HSE06 on r2SCAN geometries run on amorphous-phase InGaZnO4, O atom (bonded to 1 In, 1 Ga and 2 Zn; 3.17 Å from the defect) at interstitial H (charge -1; as a hydroxyl; nearest metals Ga at 2.6 Å, Zn at 2.6 Å, Zn at 2.8 Å, In at 2.9 Å and In at 3.1 Å) (remark: such values missed their lab check; a learned potential made the glass; metals trap two of the electrons, and in HSE06 such forms are almost never as stable as charge +1) finished: C_Q(¹⁷O) = -2.57 MHz